DFT-r2SCAN predicts that a (100) slab of YMn2Ge2 in I4/mmm, No. 139 (film thickness 7.8 Å) has a magnetic moment of 1.46 μ_B/atom.
TM gives a neutral S vacancy (site 2 of 3) in BeLa3CrS7 in P63 (24-atom cell, from the pure elements) (remark: not the ground state; doubtful: it includes the strain energy of another functional's geometry) a defect formation enthalpy ΔH_f of 3.59 eV.
HSE06+D3(BJ) predicts that a zirconium-on-hafnium substitution in HfAt4 in P-1, No. 2 (1-in-6 replacement) (remark: doubtful: it includes the strain energy of another functional's geometry) has a ΔE_sub of -0.15 eV.
PBEsol+D3(BJ) gives the (010) surface of CdHgS2 in Pmc21 (7.2 Å film) an EA of 4.81 eV.
DFT (LDA) gives N substituting for C in Y5C in R-3m (1 in 4) (remark: doubtful: it includes the strain energy of another functional's geometry) a ΔE_sub of -3.56 eV.
DFT-r2SCAN gives a neutral N interstitial in Ti2NbCo2Al3 in Pmm2 (32-atom cell) (remark: doubtful) a max. displacement of host atoms of 0.122 Å.
r2SCAN+rVV10 predicts that a sodium-on-titanium substitution in orthorhombic perovskite barium titanium oxide (1-in-8 replacement) has a ΔE_sub of 11.04 eV.
AM05 gives a two-dimensional crystal of Ta5Se2 a workfunction of 3.80 eV.